DFT results

P21/c ZrO2 with 18.8% of the cations replaced by Ho, charge-balanced by O vacancies at 4.69% site concentration, stress-free, one quasi-random Zr26Ho6O61 cell | r2SCAN (remark: not checked against measurements; the polar phase is strongly distorted; a more distorted form of the stress-free polar phase is lower) | ΔE vs. Pca2_1 -24.5 meV per formula unit
monoclinic (P21/c) Hf0.5Zr0.5O2 with La on 6.25% of the cation sites, Ce on 3.12% of the cation sites and compensating vacancies on 1.56% of the O sites, stress-free, one quasi-random Zr15Hf14La2CeO63 cell | LDA (remark: not checked against measurements) | ΔE vs. Pca2_1 -10.9 meV per formula unit
nonpolar orthorhombic Pbcn polymorph of HfO2 at cation fractions of 9.38% Al and 9.38% V, stress-free, one quasi-random Hf26Al3V3O64 cell | PBEsol (remark: not checked against measurements) | ΔE vs. Pca2_1 -9.2 meV per formula unit
antipolar orthorhombic (Pbca) ZrO2 with Ca on 6.25% of the cation sites and Mo on 6.25% of the cation sites, stress-free, one quasi-random Zr28Ca2Mo2O64 cell | r2SCAN (remark: not checked against measurements) | ΔE vs. Pca2_1 -5.0 meV per formula unit
P42/nmc HfO2 containing 3.12 cation% Sr, compensating O vacancies on 1.56% and further uncompensated O vacancies on 1.56% of the O sites, stress-free, one quasi-random Hf31SrO62 cell | LDA (remark: the same calculation in r2SCAN+rVV10 missed its lab check; the tetragonal cell is distorted, and is tetragonal only on average) | ΔE vs. Pca2_1 36.4 meV per formula unit
antipolar orthorhombic ZrO2 (space group Pbca) in which aluminum substitutes for 3.12% of the cations and chlorine for 1.56% of the anions, stress-free, one quasi-random Zr31AlO63Cl cell | r2SCAN+rVV10 (remark: not checked against measurements) | ΔE vs. Pca2_1 -2.4 meV per formula unit
tetragonal Hf0.5Zr0.5O2:Zn,W (P42/nmc, 6.25% Zn and 6.25% W relative to all cations), stress-free, one quasi-random Hf14Zr14Zn2W2O64 cell | PBEsol (remark: the same calculation in r2SCAN+rVV10 missed its lab check; the tetragonal cell has distorted in this method) | ΔE vs. Pca2_1 23.1 meV per formula unit
Pbca-phase ZrO2:La (La on 6.25% of cation sites) with compensating vacancies on 1.56% and further uncompensated vacancies on 3.12% of O sites, stress-free, one quasi-random Zr30La2O61 cell | r2SCAN (remark: not checked against measurements) | ΔE vs. Pca2_1 -6.7 meV per formula unit